First-principles data

[PBEsol ΔSCF on r²SCAN+rVV10 geometries] low-cristobalite SiO2 (101) facet terminated by single silanols at 4.9/nm², O atom (in C3H8O2V; bonded to C and V; accepting an H bond from O) of the adsorbed product of the step O-VO(OiPr)2* → O-VHO(OiPr)* + Me2C=O (earlier: VO(OiPr)3 binds at O-H and loses OiPr as iPrOH), θ = 0.61 nm⁻² (remark: not checked against measurements; the product may have lower forms): core-level O 1s binding-energy shift (relative to O bonded to C and V in gaseous VO(OiPr)3) = 0.92 eV
[HSE06 ΔSCF on r²SCAN geometries] hafnon (HfSiO4), defect pair of an interstitial H atom and a Hf vacancy defect, charge -1, atom: O with 1 O at 1.49 Å, 1 Si at 1.71 Å and 1 Hf at 2.36 Å, 2.3 Å from the defect (remark: such values missed their lab check): O 1s core-level shift (CLS) referenced to the ideal bulk crystal = 2.26 eV
[r²SCAN ΔSCF on HSE06 geometries] Si(110)/SiO2/HfO2 stack, O atom (bonded to 2 Si at 1.68 to 1.75 Å and 1 Hf at 2.20 Å; 4.4 Å from the defect's centre; 1.9 Å into the amorphous SiO2 from the SiO2/HfO2 interface nearest the channel's upper face) at an O vacancy (charge +2; 0.6 Å into the amorphous SiO2 from the SiO2/HfO2 interface nearest the channel's upper face) in a stack (remark: atoms' shifts narrowly missed their lab check; one small model of the interface; includes a wider rearrangement of the stack; a final state kept from drawing electrons into an empty level): O 1s XPS peak shift on the binding-energy scale, measured from the mean position inside the defect-free amorphous SiO2 covering the top of the channel = 1.72 eV
[LAK ΔSCF on r²SCAN geometries] metal-insulator-metal stack (amorphous Al2O3, Mo(110) electrodes, O excess of 6.2 atoms/nm²), O atom (bonded to 1 Al at 1.77 Å and 3 Mo at 2.08 to 2.22 Å; 3.2 Å from the defect's centre; 1.3 Å outside the electrode's outer plane) at C on O's site (0.9 Å outside the electrode's outer plane) in a stack (remark: atoms' shifts narrowly missed their lab check; one small model of the interface; the stack has a lower, rebuilt form; includes a wider rearrangement of the stack; atoms move off their sites): EB(O 1s, with defect) − EB(O 1s, same atom without defect) = -0.35 eV
[PBEsol ΔSCF on HSE06+D3(BJ) geometries] non-crystalline HfO2 on top of a single WS2 monolayer, O atom (bonded to 3 Hf at 2.02 to 2.20 Å; 2.2 Å from the defect's centre; 4.1 Å into the amorphous HfO2 from the interface) at an O vacancy (charge +2; 3.2 Å into the amorphous HfO2 from the interface) in a stack (remark: atoms' shifts narrowly missed their lab check; one small model of the interface): EB(O 1s, with defect) − EB(O 1s, same atom without defect) = 0.79 eV, initial-state term of ΔEB(O 1s) relative to the same atom in the defect-free model = 0.88 eV, final-state contribution to the O 1s core-level shift relative to the same atom without the defect = -0.09 eV
[HSE06 ΔSCF] Al2O3 film on the Si(001) substrate, O atom (bonded to 3 Al at 1.85 to 1.96 Å; 2.8 Å from the defect's centre; 6.0 Å into the amorphous Al2O3 from the interface) at an O vacancy (charge 0; 3.8 Å into the amorphous Al2O3 from the interface) in a stack (remark: atoms' shifts narrowly missed their lab check; one small model of the interface; includes a wider rearrangement of the stack): EB(O 1s, with defect) − EB(O 1s, same atom without defect) = 0.46 eV
[r²SCAN ΔSCF] amorphous In-Ga-O with In:Ga = 1:2, O atom (neighbours Ga at 1.86 Å (which has 4 O), Ga at 1.88 Å (4 O), Ga at 1.96 Å (5 O); 2.95 Å from the defect) at an O vacancy holding one H (charge -1; as H on metal; the missing O was bonded to 3 Ga; nearest metals Ga at 1.9 Å, Ga at 2.1 Å, Ga at 2.4 Å, Ga at 2.7 Å and Ga at 3.4 Å) (remark: not checked against measurements; a learned potential made the glass; it may ionize in a larger cell; metals trap two of the electrons, and in HSE06 such forms are almost never as stable as charge +1; without the cell's charged background, about 0.2 eV higher per unit of positive charge): EB(O 1s) − ⟨EB(O 1s, defect-free film)⟩ = 0.67 eV
[HSE06 ΔSCF on r²SCAN geometries] amorphous In-Ga-Zn oxide (In:Ga:Zn = 2:3:1), O atom (of a hydroxyl; neighbours In at 2.14 Å (which has 5 O), In at 2.37 Å (6 O), In at 2.43 Å (5 O); H at 0.986 Å; 0.99 Å from the defect) at interstitial H (charge +1; as a hydroxyl; nearest metals In at 2.5 Å, In at 2.6 Å, In at 2.8 Å, In at 2.9 Å and Ga at 3.1 Å) (remark: a learned potential made the glass; without the cell's charged background, about 0.2 eV higher per unit of positive charge): EB(O 1s) − ⟨EB(O 1s, defect-free film)⟩ = 1.48 eV
[r²SCAN ΔSCF on HSE06 geometries] bilayer of a-Al2O3 on top of a-In3GaZn2O8, O atom (bonded to 1 Al at 1.76 Å and 2 In at 2.06 to 2.09 Å; 2.9 Å from the defect's centre; 2.2 Å into the amorphous In3GaZn2O8 from the interface) at an O vacancy with added S (charge 0; 0.4 Å into the amorphous Al2O3 from the interface) in a stack (remark: atoms' shifts narrowly missed their lab check; one small model of the interface; includes a wider rearrangement of the stack): EB(O 1s, with defect) − EB(O 1s, same atom without defect) = 0.47 eV
[r²SCAN ΔSCF] α-Al2O3 (R-3c), Ca on Al's site next to Ga on Al's site, charge -1, atom: O with 2 Al at 1.80 to 1.90 Å, 1 Ga at 1.88 Å and 1 Ca at 2.28 Å, 1.9 Å from the defect (remark: such values missed their lab check): O 1s core-level shift (CLS) referenced to the ideal bulk crystal = -0.92 eV, initial-state O 1s binding-energy shift with respect to the pristine crystal = -0.74 eV, final-state relaxation contribution to the O 1s BE shift from the perfect-lattice value = -0.18 eV
[HSE06 ΔSCF on r²SCAN geometries] amorphous Ga2O3, O atom (neighbours Ga at 1.86 Å (which has 4 O), Ga at 1.86 Å (4 O), Ga at 1.93 Å (4 O)), sample 6, generated by quenching, no defect introduced (remark: not checked against measurements; a learned potential made the glass): EB(O 1s) − ⟨EB(O 1s, defect-free film)⟩ = 0.65 eV
[HSE06 ΔSCF on r²SCAN+rVV10 geometries] HfO2(-111) (monoclinic, hydroxylated, 2.3 terminal OH nm⁻² + 2.3 bridging OH nm⁻²), O atom (in C6H19N3OTa; bonded to H and Ta, and to Hf of the surface; donating an H bond to O) of the adsorbed product of the step O-Ta(NMe2)4* + H2O → O-Ta(NMe2)3(OH)* + HNMe2 (earlier: Ta(NMe2)5 binds at O-H and loses NMe2 as HNMe2), θ = 0.76 nm⁻² (remark: not checked against measurements; the product may have lower forms): oxygen 1s core-electron binding energy shift (ΔCEBE) from O bonded to 2 H in gaseous H2O = -3.43 eV
[HSE06 ΔSCF on r²SCAN geometries] amorphous In-Ga-Zn oxide (In:Ga:Zn = 2:1:3), O atom (neighbours In at 2.05 Å (which has 5 O), Zn at 2.16 Å (5 O), In at 2.28 Å (6 O), In at 2.29 Å (6 O)), defect-free, quenched sample 6 (remark: not checked against measurements; a learned potential made the glass): EB(O 1s) − ⟨EB(O 1s, defect-free film)⟩ = -0.57 eV
[PBEsol ΔSCF on r²SCAN geometries] cubic Y2O3 (Ia-3), Al on Y's site next to Ge on Y's site, charge +1, on the Y site with 6 O at 2.28 Å and the Y site with 6 O at 2.25 to 2.33 Å, atom: O with 1 Ge at 1.78 Å and 2 Y at 2.37 to 2.38 Å, 1.8 Å from the defect (remark: such values missed their lab check): O 1s core-level shift (CLS) referenced to the ideal bulk crystal = 0.76 eV
[LAK ΔSCF on r²SCAN geometries] amorphous In-Ga-O with In:Ga = 1:1, O atom (neighbours Ga at 2.01 Å (which has 5 O), In at 2.16 Å (5 O), In at 2.24 Å (4 O), In at 2.34 Å (6 O); 2.62 Å from the defect) at an O vacancy (charge +2; the missing O was bonded to 2 In and 1 Ga; nearest metals In at 2.3 Å, In at 2.4 Å, Ga at 3.3 Å, In at 3.4 Å and In at 3.6 Å) (remark: not checked against measurements; a learned potential made the glass; without the cell's charged background, about 0.2 eV higher per unit of positive charge): EB(O 1s) − ⟨EB(O 1s, defect-free film)⟩ = 0.83 eV
[r²SCAN ΔSCF on HSE06 geometries] SiO2 on the (001) surface of Si0.5Ge0.5 constrained in plane to the silicon lattice, O atom (bonded to 2 Si at 1.62 Å with an angle of 148°; 2.4 Å from the defect's centre; 5.5 Å into the amorphous SiO2 from the other interface) at an O vacancy (charge 0; 4.5 Å into the amorphous SiO2 from the interface) in a stack (remark: atoms' shifts narrowly missed their lab check; one small model of the interface; the alloy is an ordered stand-in): EB(O 1s, with defect) − EB(O 1s, same atom without defect) = -0.11 eV
[LAK ΔSCF on r²SCAN geometries] amorphous Ga-Zn-O with Ga:Zn = 1:2, O atom (neighbours Zn at 1.86 Å (which has 3 O), Zn at 1.95 Å (4 O), Zn at 1.96 Å (4 O), Zn at 2.08 Å (4 O)), sample 6, generated by quenching, no defect introduced (remark: not checked against measurements; a learned potential made the glass): EB(O 1s) − ⟨EB(O 1s, defect-free film)⟩ = -0.22 eV
[r²SCAN ΔSCF on HSE06 geometries] bilayer of a-HfO2 on top of a-Al2O3, O atom (bonded to 3 Al at 1.79 to 1.91 Å; 2.5 Å from the defect's centre; 2.8 Å into the amorphous Al2O3 from the interface) at an O vacancy (charge 0; 3.1 Å into the amorphous Al2O3 from the interface) in a stack (remark: atoms' shifts narrowly missed their lab check; one small model of the interface): O 1s core-electron binding energy shift (ΔCEBE), zeroed at the interior average of the amorphous Al2O3 film without the defect = -0.15 eV
[r²SCAN ΔSCF on HSE06 geometries] Al2O3 on (0001) GaN, O atom (bonded to 3 Al at 1.84 to 1.95 Å; 2.7 Å from the defect's centre; 3.2 Å into the amorphous Al2O3 from the interface at the Ga face (0001) of GaN) at an O vacancy (charge +2; 1.1 Å into the amorphous Al2O3 from the interface at the Ga face (0001) of GaN) in a stack (remark: atoms' shifts narrowly missed their lab check; one small model of the interface; the glass has partly ordered; includes a wider rearrangement of the stack): EB(O 1s, with defect) − EB(O 1s, same atom without defect) = 0.71 eV
[PBEsol ΔSCF on HSE06 geometries] bilayer of a-HfO2 on top of a-In3GaZn2O8, O atom (bonded to 3 Hf at 2.13 to 2.23 Å; 2.4 Å from the defect's centre; 2.5 Å into the amorphous HfO2 from the interface) at an O vacancy (charge 0; 0.4 Å into the amorphous HfO2 from the interface) in a stack (remark: atoms' shifts narrowly missed their lab check; one small model of the interface): EB(O 1s, with defect) − EB(O 1s, same atom without defect) = -0.07 eV, initial-state term of ΔEB(O 1s) relative to the same atom in the defect-free model = -0.11 eV, final-state contribution to the O 1s core-level shift relative to the same atom without the defect = 0.04 eV
[HSE06 ΔSCF] Si(001)/SiO2/Hf0.5Zr0.5O2 stack, O atom (bonded to 2 Si at 1.61 to 1.65 Å with an angle of 148°; 2.2 Å from the defect's centre; 1.1 Å into the amorphous SiO2 from the Si/SiO2 interface at the channel's upper face) at an O vacancy (charge 0; 0.1 Å into the amorphous SiO2 from the Si/SiO2 interface at the channel's upper face) in a stack (remark: atoms' shifts narrowly missed their lab check; one small model of the interface): O 1s XPS peak shift on the binding-energy scale, measured from the mean position inside the defect-free amorphous SiO2 covering the top of the channel = -0.62 eV
[HSE06 ΔSCF on r²SCAN geometries] amorphous In-Ga oxide (In:Ga = 3:1), O atom (neighbours In at 2.12 Å (which has 5 O), In at 2.21 Å (5 O), In at 2.21 Å (6 O), In at 2.23 Å (6 O); 2.67 Å from the defect) at an O vacancy (charge 0; the missing O was bonded to 4 In; nearest metals In at 1.8 Å, In at 2.0 Å, In at 2.4 Å, In at 2.6 Å and In at 3.3 Å) (remark: not checked against measurements; a learned potential made the glass; it may ionize in a larger cell): EB(O 1s) − ⟨EB(O 1s, defect-free film)⟩ = -0.04 eV
[PBEsol ΔSCF on r²SCAN+rVV10 geometries] hydroxylated wurtzite ZnO(0001) (5.6 bridging OH/nm²), O atom (bonded to 2 H, and to Zn of the surface; donating 2 H bonds to O) of intact adsorbed H2O, θ = 0.92 nm⁻² (remark: not checked against measurements; the slab has an unscreened polarization field; a bond of the surface opens): oxygen 1s core-electron binding energy shift (ΔCEBE) from O bonded to 2 H in gaseous H2O = -4.52 eV
[PBEsol ΔSCF on r²SCAN geometries] tetragonal SrTiO3 (I4/mcm), Tc substituting for Ti, charge +3, atom: O with 1 Tc at 1.86 Å, 1 Ti at 2.16 Å and 4 Sr at 2.75 to 2.90 Å, 1.9 Å from the defect (remark: such values missed their lab check; less sure, as charge may have moved towards the hole): ΔEB(O 1s) relative to the same site in the perfect lattice = 0.60 eV, O 1s core-level binding energy shift relative to the average over O sites in the perfect crystal = 0.61 eV
[HSE06 ΔSCF on r²SCAN geometries] amorphous In-Zn-O with In:Zn = 1:3, hydroxyl's O at interstitial H (charge +1) (remark: a learned potential made the glass; without the cell's charged background, about 0.2 eV higher per unit of positive charge; some sites include a lasting rearrangement of the glass): O 1s ⟨ΔEb⟩ over the 12 sites with bonds to 3 Zn (zero at the mean O binding energy of the film without defects) = 1.49 eV
[PBEsol ΔSCF on HSE06 geometries] GeO2 film on the Ge(001) substrate, O atom (bonded to 1 H at 1.00 Å and 2 Ge at 1.81 to 2.06 Å; bonded to the added H; 1.9 Å into the amorphous GeO2 from the interface) at interstitial H (charge -1; 1.0 Å into the amorphous GeO2 from the interface) in a stack (remark: atoms' shifts narrowly missed their lab check; one small model of the interface; includes a wider rearrangement of the stack; atoms move off their sites; the H stays a proton, with its electrons on the stack's own atoms): EB(O 1s, with defect) − EB(O 1s, same atom without defect) = 0.68 eV, initial-state term of ΔEB(O 1s) relative to the same atom in the defect-free model = 0.50 eV, final-state contribution to the O 1s core-level shift relative to the same atom without the defect = 0.18 eV
[r²SCAN ΔSCF] Cu2O (Pn-3m), Na on Cu's site next to Zn on Cu's site, charge -1, atom: O with 3 Cu at 1.84 to 1.91 Å, 1 Zn at 2.05 Å and 1 Na at 2.48 Å, 2.1 Å from the defect (remark: such values missed their lab check; less sure, as charge may have moved towards the hole): O 1s core-level shift (CLS) referenced to the ideal bulk crystal = -1.03 eV, final-state relaxation contribution to the O 1s BE shift from the perfect-lattice value = -0.25 eV
[HSE06 ΔSCF on r²SCAN geometries] amorphous In-Ga-Zn oxide (In:Ga:Zn = 10:1:1), random atom, defect-free (remark: not checked against measurements; a learned potential made the glass): O 1s ⟨ΔEb⟩ over the 14 sites with bonds to 3 In (zero at the mean O binding energy of the film without defects) = -0.33 eV, O 1s core-level binding energy shift relative to the O average in the defect-free film, averaged over the 7 sites bonded to 3 In and 1 Ga = 0.22 eV, O 1s core-level binding energy shift relative to the O average in the defect-free film, averaged over the 6 sites bonded to 3 In and 1 Zn = 0.23 eV, O 1s ⟨ΔEb⟩ over the 19 sites with bonds to 4 In (zero at the mean O binding energy of the film without defects) = 0.09 eV, Zn 2p ⟨ΔEb⟩ over 14 sites (zero at the mean Zn binding energy of the film without defects) = -0.05 eV, Zn 2p binding energy minus its mean over Zn atoms in the defect-free film, lowest of 14 sites = -0.57 eV
[r²SCAN ΔSCF on r²SCAN+rVV10 geometries] OH/H2O-terminated GaN(0001) (3:1, one adsorbate on each top Ga atom), O atom (in C5HF6O2, which has no bond to the surface; bonded to C; accepting 2 H bonds from O; one of 2 alike) of reacted hexafluoroacetylacetone (enol) (split into C5HF6O2 (with no bond to the surface) and H (on O)), θ = 0.95 nm⁻² (remark: not checked against measurements; the slab has an unscreened polarization field; the surface is metastable, as it has a lower form; other products may be lower): core-level O 1s binding-energy shift relative to O bonded to C in gaseous Hhfac = -2.46 eV, initial-state part of the O 1s shift (relative to O bonded to C in gaseous Hhfac) = -1.19 eV, final-state part of the O 1s core-level shift relative to O bonded to C in gas-phase Hhfac = -1.27 eV
[HSE06 ΔSCF on r²SCAN geometries] amorphous In-Ga-Zn oxide (In:Ga:Zn = 3:1:2), O atom (of a hydroxyl; neighbours Zn at 2.07 Å (which has 4 O), Zn at 2.07 Å (4 O), In at 2.26 Å (6 O); H at 0.967 Å; 0.97 Å from the defect) at an O vacancy holding two H (charge +2; as one H on metal and a hydroxyl; the missing O was bonded to 4 In; nearest metals In at 2.1 Å, In at 2.3 Å, In at 2.3 Å, In at 2.6 Å and Ga at 3.5 Å) (remark: a learned potential made the glass; without the cell's charged background, about 0.2 eV higher per unit of positive charge): EB(O 1s) − ⟨EB(O 1s, defect-free film)⟩ = 1.90 eV
[PBEsol ΔSCF on HSE06 geometries] amorphous-Al2O3/β-Ga2O3(-201) stack, O atom (bonded to 1 H at 0.99 Å and 2 Al at 1.79 to 1.83 Å; bonded to the added H; 3.7 Å into the amorphous Al2O3 from the interface) at interstitial H (charge +1; 4.5 Å into the amorphous Al2O3 from the interface) in a stack (remark: atoms' shifts narrowly missed their lab check; one small model of the interface; the glass has partly ordered; includes a wider rearrangement of the stack; includes this model's interface dipole): O 1s binding-energy shift (ΔEB) with respect to the average line in the β-Ga2O3 without the defect = 1.77 eV, initial-state part of the O 1s shift (relative to the mean line inside the β-Ga2O3 without the defect) = 0.41 eV, final-state (screening) part of the O 1s shift (relative to the mean line inside the β-Ga2O3 without the defect) = 1.36 eV
[r²SCAN ΔSCF on HSE06 geometries] Si4O5N2 film on the Si(001) substrate, O atom (bonded to 2 Si at 1.64 to 1.70 Å with an angle of 152°; 2.5 Å from the defect's centre; 2.7 Å into the amorphous Si4O5N2 from the interface) at an O vacancy with added F (charge +1; 0.3 Å into the amorphous Si4O5N2 from the interface) in a stack (remark: atoms' shifts narrowly missed their lab check; one small model of the interface): EB(O 1s, with defect) − EB(O 1s, same atom without defect) = 0.91 eV